## InGaZnO4 with an amorphous structure, In atom (neighbours O at 2.02, 2.08, 2.08 and 2.18 Å; nearest metal Ga at 3.32 Å; 4.49 Å from the defect) at an O vacancy holding one H (charge 0; as H on metal; the missing O was bonded to 1 In, 1 Ga and 1 Zn; nearest metals Ga at 1.6 Å, In at 1.8 Å, Ga at 2.6 Å, Ga at 3.5 Å and Ga at 3.6 Å)
LAK on r2SCAN geometries results
remark: not checked against measurements; a learned potential made the glass; the structure isn't a minimum in HSE06; the isotropic part lacks core polarization; this form is never the stable one in HSE06
¹¹⁵In hyperfine tensor average (Axx + Ayy + Azz)/3: 28.8 MHz
A_min(¹¹⁵In) (hyperfine principal value of smallest magnitude): 26.3 MHz
¹¹⁵In HFCC (intermediate-magnitude principal component): 26.8 MHz
strongest principal hyperfine coupling to the indium-115 nucleus: 33.3 MHz